Relaxed structures from a DFT study of interstitial H at the As core of the Lomer edge dislocation in GaAs (F-43m)

They can include metastable forms and reference structures, such as a clean host or a free molecule. Learned potentials proposed many of the starting structures, and made any amorphous part.

The defect in the dipole's cell (As280Ga280H, net moment 1 μB), relaxed in r2SCAN:
561
Lattice="19.9079 -20.1493 -2.0116 19.9108 20.1493 1.9971 0 0 16.0337" pbc="T T T"
Ga 19.958 -18 -0.005
As 22.049 -16.564 -0.008
As 18.086 -16.502 -0.006
Ga 24.43 -12.287 -0.008
Ga 20.444 -12.246 -0.007
Ga 16.544 -12.146 -0.007
Ga 12.632 -11.983 -0.005
As 26.509 -10.89 -0.008
As 18.53 -10.757 -0.007
As 22.455 -10.81 -0.008
As 10.617 -10.677 -0.004
As 14.638 -10.682 -0.006
Ga 8.636 -6.678 -0.003
Ga 12.597 -6.678 -0.005
Ga 16.494 -6.568 -0.005
Ga 20.361 -6.48 -0.007
Ga 24.371 -6.475 -0.006
Ga 28.466 -6.4 -0.036
Ga 32.641 -6.434 0.008
As 10.616 -5.364 -0.004
As 6.732 -5.226 -0.003
As 14.501 -5.227 -0.005
As 18.348 -5.038 -0.007
As 22.307 -5.027 -0.009
As 26.348 -4.975 -0.004
As 34.73 -4.988 -0.006
As 30.58 -4.911 0.031
Ga 9.397 -1.24 -0.003
Ga 11.829 -1.241 -0.003
Ga 5.559 -0.823 -0.001
Ga 15.663 -0.822 -0.005
Ga 1.554 -0.741 0.002
Ga 19.662 -0.738 -0.004
Ga 23.673 -0.69 0.007
Ga 37.347 -0.694 -0.005
Ga 33.286 -0.614 0.032
Ga 27.665 -0.493 0.106
As 19.564 -19.402 1.998
Ga 18.302 -15.088 1.998
Ga 22.261 -15.141 1.996
As 20.336 -13.666 1.997
As 24.347 -13.738 1.996
As 16.476 -13.524 1.997
Ga 18.527 -9.364 1.998
Ga 22.453 -9.366 1.997
Ga 26.5 -9.394 1.992
Ga 10.617 -9.335 2
Ga 14.626 -9.336 1.999
As 8.609 -8.019 2.002
As 12.624 -8.019 1.999
As 16.576 -7.936 1.999
As 20.467 -7.902 1.998
As 24.462 -7.929 1.998
As 28.512 -7.87 1.991
Ga 10.615 -4.031 2
Ga 6.848 -3.866 2.002
Ga 14.383 -3.866 2
Ga 18.151 -3.626 1.997
Ga 22.112 -3.597 1.997
Ga 26.202 -3.504 1.998
Ga 34.859 -3.523 1.997
Ga 30.561 -3.326 2.002
As 8.792 -2.513 2.001
As 12.438 -2.514 2.001
As 5.126 -2.214 2.003
As 16.103 -2.213 1.998
As 20.034 -2.144 1.997
As 24.035 -2.114 1.999
As 37.013 -2.118 1.993
As 28.191 -2.001 1.989
As 32.867 -2.018 2.008
Ga 8.184 1.909 2.002
Ga 13.042 1.91 2
Ga 4.059 2.099 2.005
Ga 17.166 2.101 2
Ga 21.173 2.154 2.003
Ga 25.082 2.249 2.028
Ga 35.943 2.215 1.997
Ga 28.792 2.685 2
Ga 32.258 2.666 1.99
As 10.613 3.107 2.001
As 6.243 3.468 2.002
As 14.983 3.468 2
As 19.084 3.587 2
As 23.034 3.665 2.006
As 26.765 3.935 1.999
As 34.281 3.922 1.99
As 30.531 4.273 1.994
Ga 8.6 7.715 2.001
Ga 12.636 7.713 2.002
Ga 16.715 7.859 2.001
Ga 20.699 7.906 1.999
Ga 24.598 8.008 1.998
Ga 28.514 8.167 1.994
As 10.619 9.237 2.002
As 14.638 9.254 2.003
As 18.688 9.338 1.999
As 22.611 9.395 1.997
As 26.506 9.468 1.995
Ga 24.652 13.582 1.996
Ga 16.792 13.666 2.003
Ga 20.788 13.669 1.998
As 18.842 15.119 1.999
As 22.797 15.11 1.997
Ga 19.957 -18 4.001
As 22.05 -16.564 4
As 18.088 -16.5 4.001
Ga 24.433 -12.283 3.998
Ga 20.444 -12.246 4.001
Ga 16.544 -12.147 4.002
Ga 12.633 -11.983 4.004
As 26.511 -10.883 3.997
As 18.53 -10.758 4.002
As 22.456 -10.809 4.001
As 10.618 -10.677 4.005
As 14.639 -10.681 4.003
Ga 8.635 -6.678 4.006
Ga 12.597 -6.677 4.004
Ga 16.496 -6.567 4.003
Ga 20.364 -6.477 4.001
Ga 24.377 -6.464 4
Ga 28.473 -6.374 3.999
Ga 32.581 -6.378 4.003
As 10.616 -5.364 4.005
As 6.73 -5.226 4.006
As 14.502 -5.227 4.003
As 18.351 -5.038 4.001
As 22.313 -5.027 4.001
As 26.355 -4.97 3.997
As 34.7 -4.98 3.998
As 30.525 -4.857 3.995
Ga 9.399 -1.24 4.005
Ga 11.832 -1.24 4.005
Ga 5.558 -0.823 4.007
Ga 15.671 -0.823 4.003
Ga 1.549 -0.741 4.009
Ga 19.68 -0.74 4.003
Ga 23.714 -0.69 4.004
Ga 37.334 -0.695 3.997
Ga 27.791 -0.614 4.001
Ga 33.264 -0.614 4.008
As 7.752 0.529 4.006
As 13.476 0.53 4.003
As 3.684 0.696 4.009
As 17.544 0.697 4.002
As 21.573 0.749 4.003
As 25.598 0.836 4.005
As 35.45 0.83 3.999
As 29.277 1.338 3.999
As 31.768 1.333 3.997
Ga 10.614 4.632 4.005
Ga 6.404 4.91 4.007
Ga 14.826 4.909 4.004
Ga 18.879 5.009 4.005
Ga 22.833 5.074 4.009
Ga 26.68 5.308 4.002
Ga 34.372 5.298 3.995
Ga 30.529 5.572 3.999
As 8.582 6.213 4.006
As 12.649 6.212 4.006
As 16.793 6.408 4.005
As 20.8 6.488 4.004
As 24.664 6.632 4.001
As 28.52 6.834 3.999
As 32.538 6.833 3.997
Ga 10.617 10.744 4.003
Ga 14.659 10.737 4.01
Ga 18.694 10.78 4.004
Ga 22.617 10.788 4.001
Ga 26.519 10.813 4
As 12.65 12.248 4.024
As 16.687 12.213 4.008
As 20.677 12.248 4.003
As 24.569 12.214 4
Ga 22.99 16.523 4.001
Ga 19.029 16.552 4.004
As 21.105 18.003 4.002
As 19.563 -19.402 6.003
Ga 18.302 -15.088 6.005
Ga 22.262 -15.139 6.003
As 20.336 -13.667 6.005
As 24.349 -13.735 6.003
As 16.476 -13.524 6.007
Ga 18.528 -9.364 6.006
Ga 22.456 -9.363 6.004
Ga 26.5 -9.394 6.002
Ga 30.523 -9.398 6.001
Ga 10.617 -9.335 6.009
Ga 14.626 -9.336 6.007
As 8.609 -8.019 6.01
As 12.624 -8.019 6.008
As 16.577 -7.936 6.007
As 20.467 -7.902 6.005
As 24.464 -7.925 6.003
As 28.506 -7.875 6.002
Ga 10.616 -4.031 6.009
Ga 6.847 -3.865 6.01
Ga 14.385 -3.866 6.008
Ga 18.156 -3.626 6.005
Ga 22.124 -3.593 6.004
Ga 26.219 -3.514 6.004
Ga 34.835 -3.518 6
Ga 30.527 -3.363 6.002
As 8.792 -2.513 6.008
As 12.439 -2.515 6.009
As 5.124 -2.215 6.011
As 16.107 -2.214 6.006
As 20.042 -2.146 6.005
As 24.051 -2.114 6.005
As 36.999 -2.118 5.998
As 28.215 -2.015 6.003
As 32.836 -2.021 6.001
Ga 8.185 1.91 6.01
Ga 13.044 1.909 6.007
Ga 4.059 2.1 6.012
Ga 17.17 2.1 6.006
Ga 21.182 2.152 6.005
Ga 25.105 2.222 6.004
Ga 35.945 2.217 5.999
Ga 28.788 2.677 6.003
Ga 32.26 2.673 6
As 10.614 3.107 6.009
As 6.244 3.469 6.011
As 14.985 3.467 6.008
As 19.089 3.584 6.007
As 23.05 3.653 6.005
As 26.766 3.931 6.003
As 34.283 3.926 6
As 30.526 4.27 6.002
Ga 8.599 7.719 6.009
Ga 12.632 7.717 6.008
Ga 16.712 7.86 6.009
Ga 20.696 7.909 6.006
Ga 24.598 8.009 6.004
Ga 28.515 8.168 6.003
As 10.615 9.244 6.01
As 14.635 9.255 6.013
As 18.685 9.339 6.008
As 22.611 9.395 6.005
As 26.507 9.468 6.004
Ga 24.648 13.583 6.004
Ga 16.77 13.678 6.009
Ga 20.779 13.672 6.006
As 18.829 15.121 6.007
As 22.791 15.11 6.005
Ga 19.958 -18 8.006
As 22.05 -16.564 8.006
As 18.086 -16.502 8.009
Ga 24.433 -12.283 8.008
Ga 20.444 -12.246 8.009
Ga 16.544 -12.146 8.011
Ga 12.632 -11.984 8.012
As 26.511 -10.883 8.007
As 18.53 -10.758 8.01
As 22.456 -10.809 8.007
As 10.617 -10.678 8.013
As 14.637 -10.682 8.011
Ga 8.635 -6.678 8.014
Ga 12.597 -6.677 8.012
Ga 16.496 -6.567 8.011
Ga 20.364 -6.477 8.008
Ga 24.377 -6.464 8.007
Ga 28.473 -6.374 8.005
Ga 32.581 -6.379 7.999
As 10.616 -5.363 8.013
As 6.73 -5.226 8.014
As 14.502 -5.227 8.012
As 18.351 -5.038 8.01
As 22.313 -5.027 8.008
As 26.355 -4.97 8.01
As 34.7 -4.98 8.002
As 30.525 -4.857 8.008
Ga 9.399 -1.24 8.012
Ga 11.832 -1.241 8.013
Ga 5.558 -0.823 8.015
Ga 15.671 -0.823 8.01
Ga 1.549 -0.741 8.015
Ga 19.68 -0.74 8.008
Ga 23.715 -0.69 8.005
Ga 37.334 -0.695 7.999
Ga 27.791 -0.614 8.004
Ga 33.264 -0.614 7.994
As 7.752 0.529 8.014
As 13.476 0.529 8.011
As 3.684 0.696 8.016
As 17.544 0.697 8.009
As 21.573 0.749 8.008
As 25.598 0.836 8.003
As 35.45 0.83 7.999
As 29.277 1.338 8.008
As 31.768 1.333 8.004
Ga 10.614 4.633 8.012
Ga 6.404 4.912 8.014
Ga 14.825 4.91 8.011
Ga 18.879 5.009 8.009
Ga 22.833 5.073 8.001
Ga 26.68 5.308 8.005
Ga 34.372 5.297 8.005
Ga 30.529 5.572 8.004
As 8.582 6.215 8.013
As 12.647 6.214 8.012
As 16.792 6.408 8.011
As 20.8 6.487 8.007
As 24.664 6.631 8.007
As 28.52 6.833 8.006
As 32.538 6.832 8.005
Ga 14.645 10.75 8.012
Ga 18.688 10.784 8.011
Ga 22.614 10.789 8.008
Ga 26.518 10.814 8.008
As 16.68 12.218 8.012
As 20.674 12.248 8.01
As 24.567 12.214 8.008
As 12.636 12.267 8.012
Ga 22.986 16.523 8.009
Ga 19.018 16.553 8.011
As 21.099 18.002 8.009
As 19.569 -19.4 10.011
Ga 18.3 -15.089 10.013
Ga 22.26 -15.141 10.011
As 20.335 -13.667 10.013
As 24.347 -13.739 10.01
As 16.475 -13.524 10.015
Ga 18.528 -9.364 10.014
Ga 22.453 -9.367 10.011
Ga 26.5 -9.394 10.012
Ga 10.617 -9.335 10.017
Ga 14.626 -9.336 10.015
As 8.609 -8.02 10.018
As 12.624 -8.019 10.016
As 16.576 -7.936 10.014
As 20.467 -7.902 10.012
As 24.462 -7.929 10.009
As 28.512 -7.87 10.013
Ga 10.615 -4.031 10.017
Ga 6.848 -3.866 10.018
Ga 14.383 -3.866 10.016
Ga 18.151 -3.626 10.014
Ga 22.112 -3.596 10.011
Ga 26.202 -3.504 10.008
Ga 34.859 -3.523 10.002
Ga 30.561 -3.326 10.002
As 8.792 -2.513 10.016
As 12.438 -2.514 10.017
As 5.126 -2.214 10.019
As 16.103 -2.213 10.015
As 20.034 -2.144 10.013
As 24.035 -2.114 10.01
As 37.013 -2.118 10.003
As 28.19 -2 10.016
As 32.867 -2.018 9.994
Ga 8.184 1.91 10.018
Ga 13.041 1.91 10.014
Ga 4.059 2.099 10.019
Ga 17.166 2.101 10.011
Ga 21.173 2.153 10.007
Ga 25.082 2.249 9.98
Ga 35.943 2.215 10.001
Ga 28.792 2.685 10.007
Ga 32.258 2.665 10.01
As 10.613 3.107 10.016
As 6.243 3.469 10.018
As 14.983 3.468 10.014
As 19.084 3.586 10.013
As 23.034 3.664 10.004
As 26.765 3.935 10.008
As 34.281 3.922 10.01
As 30.531 4.273 10.01
Ga 8.599 7.719 10.018
Ga 12.632 7.717 10.016
Ga 16.713 7.86 10.013
Ga 20.698 7.906 10.011
Ga 24.597 8.008 10.01
Ga 28.513 8.167 10.011
As 10.616 9.244 10.016
As 14.635 9.254 10.011
As 18.687 9.337 10.012
As 22.611 9.395 10.012
As 26.506 9.468 10.011
Ga 24.648 13.583 10.012
Ga 16.77 13.678 10.014
Ga 20.779 13.672 10.013
As 18.829 15.121 10.014
As 22.791 15.11 10.013
Ga 27.664 -0.493 11.899
Ga 19.957 -18 12.017
As 22.049 -16.564 12.016
As 18.086 -16.501 12.018
Ga 24.43 -12.287 12.014
Ga 20.443 -12.247 12.017
Ga 16.544 -12.146 12.019
Ga 12.632 -11.983 12.02
As 26.509 -10.89 12.011
As 18.53 -10.757 12.018
As 22.455 -10.81 12.016
As 10.616 -10.678 12.021
As 14.638 -10.682 12.019
Ga 8.636 -6.678 12.022
Ga 12.597 -6.678 12.02
Ga 16.494 -6.568 12.018
Ga 20.361 -6.479 12.016
Ga 24.372 -6.475 12.012
Ga 28.467 -6.4 12.04
Ga 32.64 -6.434 11.993
As 10.616 -5.364 12.021
As 6.732 -5.226 12.022
As 14.501 -5.227 12.02
As 18.348 -5.038 12.018
As 22.308 -5.026 12.018
As 26.348 -4.974 12.011
As 34.73 -4.989 12.005
As 30.581 -4.912 11.973
Ga 9.397 -1.24 12.02
Ga 11.829 -1.241 12.021
Ga 5.56 -0.823 12.023
Ga 15.662 -0.822 12.018
Ga 1.554 -0.74 12.023
Ga 19.662 -0.738 12.014
Ga 23.673 -0.691 12.003
Ga 37.348 -0.694 12.001
Ga 33.286 -0.615 11.97
As 7.752 0.53 12.022
As 13.471 0.531 12.019
As 3.686 0.697 12.024
As 17.534 0.699 12.017
As 21.551 0.755 12.015
As 35.459 0.831 12.01
As 25.52 0.882 11.99
As 31.766 1.316 12.015
As 29.268 1.35 12.017
Ga 10.614 4.632 12.021
Ga 6.403 4.91 12.022
Ga 14.826 4.909 12.018
Ga 18.878 5.009 12.017
Ga 22.834 5.071 12.013
Ga 26.676 5.308 12.012
Ga 34.371 5.297 12.013
Ga 30.528 5.572 12.014
As 8.582 6.213 12.021
As 12.648 6.212 12.019
As 16.792 6.408 12.018
As 20.8 6.486 12.016
As 24.662 6.632 12.015
As 28.517 6.832 12.015
As 32.537 6.832 12.013
Ga 10.617 10.744 12.023
Ga 14.659 10.737 12.014
Ga 18.695 10.779 12.017
Ga 22.616 10.787 12.016
Ga 26.519 10.813 12.015
As 12.65 12.247 12
As 16.688 12.213 12.015
As 20.677 12.247 12.017
As 24.568 12.214 12.015
Ga 22.99 16.523 12.017
Ga 19.029 16.552 12.018
As 21.105 18.003 12.017
As 19.569 -19.4 14.023
Ga 18.3 -15.089 14.023
Ga 22.26 -15.141 14.021
As 20.335 -13.667 14.022
As 24.347 -13.738 14.019
As 16.475 -13.524 14.022
Ga 18.527 -9.364 14.022
Ga 22.452 -9.366 14.021
Ga 26.49 -9.411 14.019
Ga 10.617 -9.335 14.025
Ga 14.626 -9.336 14.024
As 8.609 -8.02 14.026
As 12.624 -8.019 14.024
As 16.576 -7.936 14.023
As 20.467 -7.902 14.022
As 24.463 -7.93 14.02
As 28.509 -7.906 14.018
Ga 10.613 -4.032 14.025
Ga 6.849 -3.867 14.026
Ga 14.376 -3.867 14.024
Ga 31.198 -3.752 14.019
Ga 18.131 -3.628 14.022
Ga 22.061 -3.598 14.021
Ga 26.037 -3.565 14.02
Ga 34.961 -3.551 14.016
As 8.791 -2.513 14.025
As 12.434 -2.514 14.026
H 29.092 -2.406 14.02
As 5.131 -2.214 14.028
As 16.091 -2.212 14.023
As 20.004 -2.141 14.022
As 23.961 -2.103 14.022
As 37.057 -2.11 14.015
As 32.999 -2.016 14.018
As 27.706 -1.755 14.019
Ga 8.184 1.909 14.027
Ga 13.04 1.91 14.024
Ga 4.059 2.099 14.029
Ga 17.164 2.101 14.022
Ga 21.17 2.154 14.022
Ga 25.085 2.249 14.021
Ga 35.943 2.217 14.016
Ga 28.783 2.687 14.02
Ga 32.254 2.662 14.017
As 10.613 3.107 14.025
As 6.243 3.468 14.027
As 14.982 3.469 14.024
As 19.082 3.588 14.023
As 23.034 3.663 14.022
As 26.761 3.939 14.02
As 34.277 3.921 14.017
As 30.528 4.27 14.018
Ga 8.6 7.715 14.026
Ga 12.636 7.713 14.023
Ga 16.715 7.859 14.022
Ga 20.699 7.905 14.022
Ga 24.597 8.008 14.021
Ga 28.513 8.166 14.019
As 10.619 9.237 14.023
As 14.638 9.253 14.021
As 18.688 9.337 14.022
As 22.611 9.395 14.021
As 26.506 9.468 14.02
Ga 24.651 13.582 14.02
Ga 16.792 13.666 14.02
Ga 20.788 13.669 14.021
As 18.842 15.119 14.022
As 22.797 15.11 14.021
As 7.752 0.53 16.032
As 13.471 0.531 16.029
As 3.686 0.696 16.034
As 17.534 0.699 16.027
As 21.551 0.755 16.029
As 35.459 0.831 16.022
As 31.766 1.317 16.019
As 29.269 1.351 16.023
Ga 10.615 4.632 16.03
Ga 6.403 4.91 16.032
Ga 14.826 4.909 16.029
Ga 18.877 5.009 16.029
Ga 22.834 5.072 16.03
Ga 26.676 5.308 16.029
Ga 34.371 5.297 16.02
Ga 30.528 5.572 16.023
As 8.582 6.213 16.03
As 12.649 6.212 16.029
As 16.792 6.41 16.029
As 20.801 6.486 16.028
As 24.662 6.633 16.026
As 28.517 6.832 16.024
As 32.537 6.832 16.021
Ga 10.631 10.732 16.03
Ga 14.661 10.733 16.029
Ga 18.696 10.779 16.027
Ga 22.618 10.787 16.026
Ga 26.519 10.813 16.024
As 12.657 12.247 16.029
As 16.689 12.213 16.028
As 20.679 12.247 16.026
As 24.569 12.214 16.024
Ga 19.057 16.546 16.027
Ga 22.999 16.521 16.026
As 21.119 18.004 16.026
As 25.521 0.882 16.053
